Relaxed structures from a DFT study of a Ga vacancy near the interface of HfO2 on GaN(0001)

They can include metastable forms and reference structures, such as a clean host or a free molecule. Learned potentials proposed many of the starting structures, and made any amorphous part.

A periodic cell (Ga74H4Hf36N75O73, charge +1), relaxed in r2SCAN:
262
Lattice="11.4785 0 0 -0.4415 11.47 0 0.3635 -0.1144 23.3649" pbc="T T T"
N 6.742 0.599 0.047
N 0.994 10.505 0.048
N 8.94 2.831 0.114
N 10.317 7.92 0.071
N 0.61 2.094 0.156
N 5.691 3.644 0.169
N 7.07 8.794 0.182
N 4.23 9.569 0.161
N 9.381 11.126 0.228
N 3.668 1.224 0.298
N 8.044 5.787 0.288
N 4.933 6.617 0.287
N 1.962 7.4 0.357
Ga 8.531 1.053 0.746
N 2.51 4.433 0.741
Ga 0.571 8.608 0.705
Ga 8.91 9.202 0.656
Ga 2.827 10.785 0.695
Ga 0.129 0.271 0.835
Ga 5.421 1.834 0.84
Ga 10.723 3.46 0.832
Ga 7.525 3.978 0.818
Ga 9.987 6.056 0.785
Ga 5.914 10.238 0.81
Ga 2.266 2.325 1.016
Ga 4.485 4.899 0.983
Ga 6.743 7.053 0.987
Ga 3.635 7.898 0.999
N 1.487 4.638 1.495
N 8.53 0.914 2.713
N 1.508 5.331 2.68
N 0.553 8.551 2.717
N 8.959 9.289 2.674
N 2.789 10.808 2.706
N 0.131 0.144 2.764
N 5.439 1.681 2.781
N 10.728 3.187 2.799
N 7.632 3.96 2.78
N 9.861 6.232 2.78
N 5.895 10.12 2.775
N 2.365 2.375 2.907
N 4.567 4.736 2.907
N 6.763 7.01 2.887
N 3.699 7.796 2.904
Ga 1.9 7.301 3.321
Ga 6.785 0.41 3.409
Ga 3.698 1.075 3.432
Ga 8.964 2.674 3.405
Ga 11.127 4.946 3.45
Ga 10.272 8.031 3.364
Ga 7.217 8.828 3.409
Ga 4.135 9.6 3.431
Ga 1.02 10.316 3.377
Ga 9.387 11.063 3.351
Ga 0.542 1.907 3.462
Ga 5.902 3.44 3.462
Ga 8.103 5.727 3.451
Ga 5.005 6.52 3.525
Ga 2.893 4.111 3.566
N 1.867 7.191 5.302
N 10.261 7.987 5.342
N 1.004 10.273 5.343
N 9.389 11.033 5.322
N 6.763 0.34 5.356
N 3.667 1.083 5.373
N 0.55 1.864 5.398
N 8.962 2.628 5.371
N 5.872 3.395 5.398
N 11.165 4.926 5.389
N 8.075 5.692 5.401
N 4.985 6.467 5.444
N 7.193 8.762 5.367
N 4.103 9.523 5.378
N 2.772 4.157 5.451
Ga 0.105 0.063 5.992
Ga 8.524 0.832 6.003
Ga 5.437 1.592 5.999
Ga 2.324 2.336 6.015
Ga 10.714 3.138 6.045
Ga 7.646 3.899 6.021
Ga 4.565 4.677 6.044
Ga 1.432 5.441 6.04
Ga 9.838 6.212 6.024
Ga 6.759 6.985 6.042
Ga 3.629 7.734 6
Ga 0.545 8.477 5.975
Ga 8.952 9.26 6.016
Ga 5.871 10.023 6.014
Ga 2.766 10.769 6.007
N 11.573 0.044 7.946
N 5.428 1.546 7.929
N 2.319 2.319 7.946
N 0.528 8.437 7.942
N 2.753 10.732 7.947
N 8.509 0.781 7.958
N 10.715 3.106 8.014
N 7.636 3.857 7.964
N 4.54 4.633 7.966
N 1.423 5.392 7.99
N 9.82 6.162 7.982
N 6.727 6.941 7.994
N 3.614 7.687 7.959
N 8.934 9.221 7.978
N 5.849 9.969 7.961
Ga 3.661 1.049 8.549
Ga 5.856 3.327 8.548
Ga 6.739 0.269 8.601
Ga 0.568 1.803 8.613
Ga 8.935 2.553 8.595
Ga 2.775 4.1 8.554
Ga 8.046 5.651 8.602
Ga 4.949 6.422 8.61
Ga 1.856 7.182 8.609
Ga 10.236 7.943 8.64
Ga 4.086 9.464 8.599
Ga 0.973 10.229 8.551
Ga 9.388 10.987 8.644
Ga 11.131 4.903 8.653
Ga 7.172 8.722 8.661
N 6.728 0.221 10.544
N 3.67 1.024 10.465
N 5.845 3.279 10.464
N 2.799 4.05 10.483
N 8.005 5.605 10.543
N 0.955 10.204 10.483
N 0.588 1.783 10.592
N 8.92 2.495 10.563
N 4.906 6.384 10.573
N 1.821 7.132 10.582
N 10.206 7.904 10.601
N 7.143 8.698 10.617
N 4.057 9.434 10.553
N 9.395 10.957 10.608
N 11.126 4.878 10.664
Ga 2.402 2.283 11.133
Ga 10.69 3.05 11.094
Ga 7.579 3.799 11.061
Ga 4.559 4.552 11.127
Ga 1.497 5.287 11.118
Ga 0.49 8.456 11.116
Ga 2.726 10.73 11.063
Ga 11.601 -0.022 11.238
Ga 8.461 0.682 11.199
Ga 5.423 1.518 11.157
Ga 6.697 6.905 11.172
Ga 3.581 7.674 11.195
Ga 9.719 6.144 11.306
Ga 5.791 9.959 11.292
Ga 8.906 9.181 11.362
O 2.486 10.974 12.848
O 5.37 1.258 12.949
O 10.58 2.777 12.946
O 7.509 3.61 12.916
O 4.824 4.173 12.944
O 2.079 5.201 12.926
H 8.893 9.267 12.913
O 2.523 2.332 13.024
O 6.407 6.805 13.007
O 0.619 8.558 12.99
O 0.327 -0.002 13.116
O 8.286 0.566 13.137
O 9.218 6.229 13.07
O 3.369 7.809 13.078
O 5.636 9.893 13.148
Hf 0.677 1.84 13.943
Hf 8.809 2.411 13.928
Hf 1.488 6.943 13.879
Hf 3.953 0.723 14.129
Hf 6.452 5.013 14.12
Hf 5.106 7.934 14.178
Hf 3.345 4.247 14.319
Hf 1.229 10.101 14.325
O 11.385 5.877 14.639
O 4.692 5.952 14.63
Hf 6.891 10.943 14.661
O 6.817 8.882 14.942
Hf 9.38 6.139 15.009
O 1.47 3.302 15.133
O 8.796 4.06 15.07
O 3.093 10.326 15.12
O 1.887 0.735 15.158
O 10.448 1.75 15.338
O 4.019 2.411 15.442
O 2.369 5.771 15.395
O 5.576 0.282 15.526
O 1.438 8.177 15.459
O 7.751 1.671 15.623
O 7.377 6.301 15.675
O 5.972 4.002 15.792
O -0.121 10.105 15.807
O 8.55 10.593 15.882
O 4.274 8.233 16.105
O 9.665 7.853 16.234
Hf 0.626 4.788 16.274
Hf 10.646 0.077 16.645
Hf 5.977 2.101 16.688
Hf 7.74 8.588 16.666
O 9.918 5.191 16.796
Hf 4.172 10.23 16.822
Hf 2.499 2.014 16.897
Hf 9.211 3.047 16.951
Hf 2.932 6.97 16.959
O 6.241 10.072 17.061
Hf 0.011 8.487 17.176
O 2.33 4.078 17.307
O 4.465 5.616 17.316
O 0.716 6.443 17.41
Hf 6.469 5.355 17.473
O 11.236 3.508 17.571
O 3.51 0.299 17.66
O 0.852 1.183 17.671
O 7.388 3.374 17.666
O 2.03 8.747 17.867
O 9.728 1.335 18.005
O 6.672 7.401 17.983
O 10.608 10.116 18.157
O 4.121 2.592 18.282
O 6.074 0.817 18.354
O 8.175 9.373 18.632
Hf 10.288 5.557 18.746
O 8.327 5.779 18.734
O 4.442 9.6 18.791
Hf 3.525 4.542 18.917
O 2.934 6.544 19.027
O 10.626 7.538 19.072
Hf 6.367 10.41 19.09
Hf 11.381 2.245 19.203
O 5.611 4.701 19.322
O 9.794 3.634 19.479
Hf 4.245 0.889 19.609
O 1.654 3.412 19.636
Hf 2.899 8.605 19.702
Hf 7.774 7.446 19.791
Hf 9.632 10.312 19.898
O 11.343 0.477 20.295
O 2.471 10.519 20.276
O 8.337 0.007 20.352
O 6.421 8.859 20.465
O 5.238 11.323 20.694
O 5.351 2.305 20.846
O 9.06 8.561 20.941
O 2.682 1.447 21.038
O 9.939 5.806 20.976
O 1.428 7.741 20.966
O 11.221 9.677 21.07
O 7.7 3.219 21.214
Hf 5.862 4.252 21.234
O 3.692 4.562 21.234
O 6.769 6.348 21.234
O 4.036 7.696 21.158
O 11.262 2.814 21.297
Hf 10.89 7.656 21.267
Hf 7.027 1.163 21.373
Hf 1.044 11.208 21.385
Hf 9.608 3.861 21.517
Hf 1.726 3.294 21.637
O 1.085 5.161 21.856
Hf 2.602 6.403 21.956
Hf 5.745 8.054 22.121
H 3.968 1.221 22.647
H 9.777 11.065 22.576
H 8.255 5.889 22.663

A periodic cell (Ga74H4Hf36N75O73, charge +1), relaxed in r2SCAN:
262
Lattice="11.4785 0 0 -0.4415 11.47 0 0.3635 -0.1144 23.3649" pbc="T T T"
N 6.755 0.464 0.061
N 0.641 1.788 0.066
N 9.004 2.704 0.124
N 5.85 3.435 0.102
N 2.854 3.875 0.143
N 11.001 4.752 0.105
N 10.305 7.978 0.07
N 1.026 10.363 0.065
N 8.11 5.664 0.238
N 4.966 6.441 0.186
N 1.917 7.259 0.166
N 7.057 8.675 0.185
N 4.227 9.391 0.179
N 9.38 11.03 0.27
N 3.736 0.994 0.391
Ga 0.615 8.515 0.719
Ga 8.856 9.173 0.703
Ga 2.857 10.627 0.749
Ga 8.503 0.914 0.769
Ga 4.464 4.646 0.794
Ga 9.914 6.262 0.818
Ga 5.888 10.114 0.825
Ga 0.155 0.053 0.911
Ga 5.444 1.686 0.878
Ga 10.797 2.945 0.86
Ga 7.554 3.851 0.867
Ga 3.599 7.663 0.93
Ga 2.341 2.239 0.962
Ga 6.696 6.926 0.971
N 8.511 0.826 2.73
N 9.832 6.158 2.744
N 0.547 8.476 2.708
N 8.931 9.206 2.698
N 2.773 10.711 2.743
N 0.114 0.039 2.814
N 5.43 1.594 2.809
N 10.72 3.074 2.785
N 7.623 3.874 2.794
N 4.518 4.631 2.767
N 3.643 7.685 2.845
N 5.873 10.029 2.783
N 2.315 2.299 2.864
N 1.422 5.384 2.903
N 6.731 6.913 2.864
Ga 6.758 0.32 3.426
Ga 3.662 1.015 3.416
Ga 8.948 2.586 3.425
Ga 5.839 3.379 3.435
Ga 2.748 4.123 3.393
Ga 11.155 4.876 3.396
Ga 8.079 5.65 3.446
Ga 1.843 7.172 3.372
Ga 10.272 7.964 3.377
Ga 7.182 8.73 3.412
Ga 4.104 9.476 3.416
Ga 1.018 10.217 3.41
Ga 9.363 10.981 3.386
Ga 0.55 1.813 3.48
Ga 4.943 6.394 3.453
N 10.247 7.93 5.342
N 9.367 10.974 5.343
N 6.743 0.281 5.367
N 3.641 1.028 5.362
N 0.529 1.808 5.406
N 8.939 2.568 5.376
N 5.847 3.348 5.375
N 2.749 4.102 5.374
N 11.117 4.862 5.374
N 8.055 5.639 5.386
N 4.953 6.401 5.391
N 1.849 7.171 5.363
N 7.17 8.696 5.365
N 4.084 9.456 5.368
N 0.982 10.216 5.365
Ga 11.568 0.012 6.002
Ga 8.501 0.776 6.013
Ga 5.409 1.547 5.978
Ga 2.315 2.31 5.985
Ga 10.694 3.09 6.042
Ga 7.615 3.848 6.006
Ga 4.512 4.616 6
Ga 1.413 5.379 5.989
Ga 9.818 6.153 6.019
Ga 6.718 6.918 6.016
Ga 3.616 7.674 5.999
Ga 0.526 8.431 6.006
Ga 8.928 9.197 6.016
Ga 5.845 9.963 6.005
Ga 2.752 10.716 6.001
N 5.405 1.522 7.914
N 2.3 2.297 7.93
N 4.511 4.603 7.941
N 2.735 10.706 7.947
N 11.557 0.015 7.952
N 8.492 0.753 7.964
N 10.693 3.077 8.011
N 7.612 3.83 7.954
N 1.399 5.362 7.966
N 9.799 6.137 7.979
N 6.701 6.906 7.973
N 3.599 7.656 7.96
N 0.503 8.415 7.967
N 8.915 9.188 7.974
N 5.827 9.939 7.952
Ga 3.638 1.03 8.542
Ga 5.828 3.303 8.532
Ga 2.746 4.079 8.541
Ga 6.712 0.244 8.581
Ga 0.554 1.779 8.602
Ga 8.915 2.533 8.586
Ga 11.115 4.878 8.64
Ga 8.025 5.627 8.591
Ga 4.925 6.387 8.595
Ga 1.835 7.149 8.596
Ga 10.216 7.915 8.65
Ga 7.15 8.69 8.637
Ga 4.063 9.435 8.59
Ga 0.958 10.208 8.566
Ga 9.374 10.956 8.639
N 6.707 0.219 10.524
N 3.65 1.029 10.468
N 5.824 3.273 10.456
N 2.77 4.055 10.48
N 7.988 5.608 10.539
N 4.036 9.427 10.545
N 0.941 10.204 10.502
N 0.572 1.778 10.58
N 8.902 2.5 10.558
N 4.884 6.375 10.563
N 1.8 7.13 10.579
N 10.191 7.9 10.611
N 7.127 8.692 10.591
N 9.386 10.948 10.602
N 11.106 4.874 10.654
Ga 7.556 3.804 11.046
Ga 2.374 2.29 11.132
Ga 10.681 3.046 11.082
Ga 4.533 4.545 11.11
Ga 1.469 5.294 11.122
Ga 6.673 6.908 11.148
Ga 0.475 8.455 11.13
Ga 2.715 10.731 11.066
Ga 8.449 0.683 11.152
Ga 5.407 1.512 11.157
Ga 3.559 7.668 11.188
Ga 5.776 9.953 11.246
Ga 11.586 -0.014 11.253
Ga 9.707 6.14 11.309
Ga 8.885 9.177 11.353
O 2.491 11.013 12.849
O 10.588 2.793 12.934
O 7.491 3.676 12.913
O 4.783 4.202 12.937
O 2.024 5.243 12.949
H 8.841 9.277 12.905
O 5.379 1.271 12.958
O 2.48 2.419 13.033
O 6.384 6.872 12.989
O 0.611 8.587 13.014
O 0.318 0.051 13.134
O 8.293 0.599 13.077
O 9.256 6.253 13.084
O 3.342 7.847 13.075
O 5.627 9.923 13.106
Hf 8.787 2.452 13.88
Hf 1.477 6.988 13.919
Hf 0.675 1.894 13.988
Hf 6.407 5.077 14.085
Hf 3.937 0.768 14.151
Hf 5.085 7.992 14.164
Hf 3.298 4.288 14.306
Hf 1.237 10.164 14.335
O 4.648 6.002 14.603
Hf 6.845 11.018 14.55
O 11.402 5.931 14.728
O 8.907 4.093 15.047
Hf 9.386 6.175 15.03
O 6.76 8.96 14.953
O 1.937 0.759 15.093
O 3.121 10.359 15.122
O 10.403 1.804 15.335
O 1.434 3.342 15.258
O 3.995 2.494 15.437
O 5.585 0.329 15.526
O 7.75 1.721 15.543
O 2.354 5.795 15.467
O 1.448 8.224 15.504
O 7.373 6.312 15.592
O 6.021 4.051 15.769
O 11.323 10.139 15.801
O 8.48 10.646 15.812
O 4.291 8.312 16.114
O 9.662 7.933 16.213
Hf 0.613 4.877 16.39
Hf 10.573 0.1 16.596
Hf 7.766 8.733 16.637
Hf 5.946 2.161 16.699
Hf 4.202 10.328 16.838
Hf 9.245 3.102 16.86
O 9.916 5.252 16.872
Hf 2.525 2.118 16.973
Hf 2.951 7.095 16.957
O 6.225 10.062 17.148
Hf -0.031 8.553 17.193
O 0.737 1.218 17.301
O 4.521 5.703 17.273
Hf 6.524 5.362 17.42
O 2.245 4.179 17.509
O 0.697 6.536 17.526
O 3.534 0.416 17.613
O 7.459 3.388 17.634
O 11.119 3.655 17.854
O 6.958 7.346 17.95
O 1.969 8.86 17.894
O 9.766 1.368 18.043
O 4.381 2.806 18.109
O 10.625 10.22 18.197
O 6.027 0.816 18.316
O 8.194 9.509 18.644
O 4.405 9.67 18.812
Hf 3.624 4.734 18.919
Hf 11.604 2.048 19.049
Hf 10.412 5.497 18.956
O 8.467 5.555 18.999
O 3.126 6.771 18.986
O 10.348 7.544 19.085
O 2.153 2.164 19.202
Hf 6.334 10.461 19.158
O 5.745 4.861 19.272
Hf 4.198 1.137 19.555
Hf 7.965 7.482 19.726
Hf 2.852 8.801 19.703
Hf 9.605 10.49 19.922
O 10.711 3.521 20.287
O 1.864 4.8 20.33
O 2.387 10.684 20.288
O 8.288 0.109 20.383
O 6.434 8.796 20.408
O 11.311 0.708 20.534
O 5.632 -0.03 20.712
O 5.474 2.457 20.686
O 1.306 7.675 20.811
O 9.037 8.783 20.976
O 11.256 9.842 21.041
O 10.048 5.927 21.122
O 7.882 3.315 21.178
Hf 6.077 4.397 21.151
O 4.024 4.694 21.187
O 6.944 6.389 21.232
O 3.953 7.769 21.197
Hf 10.822 7.863 21.286
Hf 6.979 1.234 21.427
O 2.948 1.474 21.393
Hf 1.508 -0.091 21.552
Hf 2.565 6.38 21.645
Hf 2.346 3.362 21.739
Hf 9.622 3.995 21.794
Hf 5.77 7.994 22.082
O 0.86 4.791 22.569
H 9.803 10.952 22.62
H 4.021 1.001 22.741
H 8.231 5.876 22.655

A periodic cell (Ga74H4Hf36N75O73, charge +2, net moment 1 μB), relaxed in r2SCAN:
262
Lattice="11.4785 0 0 -0.4415 11.47 0 0.3635 -0.1144 23.3649" pbc="T T T"
N 6.798 0.494 0.049
N 0.746 1.896 0.141
N 9.138 2.758 0.132
N 5.941 3.478 0.065
N 10.272 7.976 0.061
N 1.002 10.374 0.104
N 4.867 6.498 0.248
N 7.018 8.714 0.19
N 4.194 9.429 0.186
N 9.414 11.08 0.231
N 11.214 4.931 0.313
N 8.091 5.738 0.33
N 1.909 7.372 0.256
N 3.778 1.034 0.366
Ga 4.558 4.654 0.731
Ga 8.832 9.22 0.66
Ga 8.549 0.962 0.77
Ga 7.649 3.897 0.838
Ga 0.55 8.555 0.775
Ga 5.883 10.148 0.828
Ga 2.847 10.671 0.765
Ga 0.189 0.137 0.882
Ga 5.497 1.736 0.855
Ga 9.798 6.368 0.949
Ga 2.42 2.269 0.997
Ga 10.861 2.962 0.958
Ga 6.664 6.966 0.965
Ga 3.574 7.724 1.037
N 8.524 0.886 2.721
N 4.508 4.665 2.714
N 0.522 8.533 2.743
N 8.921 9.265 2.676
N 2.77 10.775 2.747
N 0.12 0.109 2.795
N 5.446 1.644 2.785
N 10.738 3.139 2.837
N 7.64 3.919 2.782
N 9.823 6.219 2.828
N 5.862 10.085 2.78
N 2.352 2.376 2.871
N 1.413 5.438 2.868
N 6.717 6.961 2.865
N 3.626 7.747 2.919
Ga 6.77 0.374 3.417
Ga 3.686 1.076 3.424
Ga 8.954 2.645 3.439
Ga 5.846 3.433 3.409
Ga 2.729 4.223 3.406
Ga 11.196 4.951 3.45
Ga 4.934 6.433 3.447
Ga 1.811 7.191 3.398
Ga 10.254 8.039 3.416
Ga 7.175 8.781 3.401
Ga 4.1 9.541 3.438
Ga 1.011 10.276 3.412
Ga 9.373 11.035 3.372
Ga 0.577 1.869 3.49
Ga 8.058 5.694 3.467
N 9.368 11.035 5.332
N 6.75 0.344 5.359
N 3.653 1.087 5.364
N 0.539 1.866 5.411
N 8.939 2.627 5.383
N 5.853 3.409 5.355
N 2.759 4.161 5.386
N 11.108 4.922 5.415
N 8.045 5.696 5.401
N 4.952 6.45 5.388
N 1.841 7.235 5.387
N 10.237 7.997 5.365
N 7.169 8.757 5.358
N 4.088 9.521 5.38
N 0.983 10.278 5.364
Ga 0.09 0.069 5.993
Ga 8.507 0.838 6.007
Ga 5.421 1.615 5.973
Ga 2.325 2.375 5.978
Ga 10.693 3.147 6.042
Ga 7.613 3.907 6.009
Ga 4.518 4.668 5.997
Ga 1.415 5.439 5.985
Ga 9.809 6.214 6.027
Ga 6.713 6.979 6.01
Ga 3.61 7.731 5.982
Ga 0.524 8.492 6.008
Ga 8.923 9.264 6.016
Ga 5.85 10.029 5.996
Ga 2.753 10.776 5.993
N 11.556 0.064 7.943
N 5.416 1.601 7.916
N 2.3 2.353 7.923
N 4.52 4.663 7.94
N 3.602 7.72 7.946
N 5.834 10.014 7.945
N 2.74 10.763 7.939
N 8.496 0.823 7.962
N 10.683 3.128 8.011
N 7.612 3.899 7.96
N 1.397 5.418 7.969
N 9.789 6.206 7.986
N 6.704 6.975 7.972
N 0.498 8.473 7.966
N 8.916 9.257 7.974
Ga 3.645 1.088 8.505
Ga 5.839 3.382 8.544
Ga 2.75 4.139 8.51
Ga 0.962 10.259 8.541
Ga 6.722 0.318 8.568
Ga 0.546 1.831 8.567
Ga 8.905 2.602 8.594
Ga 11.102 4.934 8.608
Ga 8.023 5.693 8.594
Ga 4.926 6.454 8.566
Ga 1.837 7.21 8.567
Ga 10.214 7.98 8.645
Ga 7.154 8.762 8.619
Ga 4.074 9.493 8.565
Ga 9.371 11.022 8.63
N 3.655 1.083 10.433
N 6.719 0.313 10.518
N 0.559 1.814 10.546
N 5.835 3.377 10.487
N 2.769 4.109 10.457
N 4.886 6.448 10.53
N 4.06 9.485 10.529
N 0.96 10.242 10.478
N 8.883 2.584 10.581
N 11.076 4.923 10.617
N 7.988 5.689 10.554
N 1.803 7.183 10.554
N 10.194 7.969 10.617
N 7.135 8.778 10.575
N 9.381 11.019 10.598
Ga 2.352 2.329 11.038
Ga 1.43 5.346 11.03
Ga 2.729 10.782 11.01
Ga 5.403 1.598 11.105
Ga 10.684 3.094 11.052
Ga 7.565 3.901 11.11
Ga 4.52 4.641 11.075
Ga 6.666 6.995 11.102
Ga 0.486 8.5 11.116
Ga 11.598 0.012 11.198
Ga 8.46 0.766 11.169
Ga 3.561 7.725 11.152
Ga 5.796 10.048 11.203
Ga 9.714 6.207 11.296
Ga 8.888 9.25 11.346
O 2.595 10.996 12.818
O 5.338 1.511 12.909
O 10.613 2.759 12.896
O 1.827 5.203 12.872
O 6.346 7.019 12.938
H 8.832 9.359 12.899
O 2.42 2.388 12.954
O 7.564 3.874 13.025
O 4.663 4.459 12.972
O 3.358 7.858 13.048
O 0.658 8.574 13.014
O 0.405 -0.061 13.072
O 8.344 0.709 13.109
O 9.347 6.269 13.107
O 5.668 10.129 13.088
Hf 8.844 2.58 13.905
Hf 1.525 6.972 13.867
Hf 0.572 1.731 13.973
Hf 4.036 0.747 14.091
Hf 3.045 4.009 14.067
Hf 6.281 5.269 14.103
Hf 5.162 8.296 14.054
Hf 1.377 10.12 14.294
Hf 7.041 11.065 14.609
O 4.776 6.387 14.809
O 11.45 6.063 14.88
O 6.922 9.018 14.868
Hf 9.4 6.097 15.019
O 2.011 0.724 15.079
O 3.258 10.362 15.103
O 1.353 3.224 15.188
O 9.501 3.993 15.175
O 10.485 1.532 15.261
O 3.997 2.5 15.349
O 2.45 5.612 15.307
O 5.702 0.399 15.442
O 7.415 6.333 15.511
O 1.686 8.125 15.517
O 7.899 1.758 15.608
O 6.31 4.002 15.684
O -0.044 10.036 15.707
O 8.591 10.599 15.868
O 4.551 8.505 16.074
O 9.63 7.833 16.188
Hf 0.717 4.828 16.345
Hf 3.612 6.836 16.481
Hf 10.716 -0.029 16.62
Hf 5.959 2.201 16.594
Hf 7.801 8.653 16.628
Hf 2.53 2.04 16.891
Hf 4.323 10.452 16.854
Hf 9.164 2.886 16.998
Hf 0.068 8.423 17.035
O 4.791 5.416 17.136
O 6.334 10.089 17.116
O 8.973 5.116 17.215
O 0.816 1.177 17.449
O 2.279 4.102 17.382
O 11.094 3.643 17.54
Hf 6.826 5.23 17.503
O 0.132 6.317 17.621
O 3.463 0.406 17.681
O 7.338 3.148 17.828
O 9.823 1.219 18.026
O 4.437 2.782 17.971
O 7.028 7.243 17.959
O 1.626 8.907 18.095
O 10.542 9.976 18.096
O 5.926 0.684 18.171
O 3.078 6.61 18.483
O 8.133 9.411 18.692
O 4.383 9.547 18.695
Hf 3.663 4.638 18.762
Hf 10.102 5.355 18.82
Hf 11.571 2.096 19.118
Hf 6.327 10.412 19.153
O 2.256 2.478 19.344
O 5.601 4.925 19.308
O 9.892 7.305 19.329
Hf 4.342 1.262 19.485
O 8.044 5.349 19.519
Hf 2.889 8.477 19.502
O 9.944 3.385 19.553
Hf 7.818 7.498 19.841
Hf 9.614 10.342 19.872
O 11.395 0.488 20.33
O 8.278 0.03 20.362
O 6.314 8.816 20.451
O 5.614 0.018 20.613
O 5.516 2.574 20.635
O 1.228 7.264 20.737
O 2.544 10.002 20.7
O 3.062 4.636 20.777
Hf 6.634 4.431 20.861
O 11.285 9.57 20.894
O 0.346 3.056 21.11
O 3.967 7.471 21.076
O 8.98 8.755 21.097
O 2.969 1.102 21.243
O 8.038 3.008 21.19
O 10.218 5.555 21.21
Hf 10.74 7.653 21.254
Hf 7.004 1.189 21.422
O 6.851 6.437 21.419
Hf 9.947 3.629 21.546
Hf 1.147 10.971 21.464
Hf 2.258 2.935 21.576
Hf 2.523 6.362 21.873
Hf 5.629 8.012 22.139
H 9.799 11.027 22.579
H 4.056 0.967 22.713
H 8.38 5.829 22.699
N 0.938 5.09 22.9
O 3.321 3.674 23.325
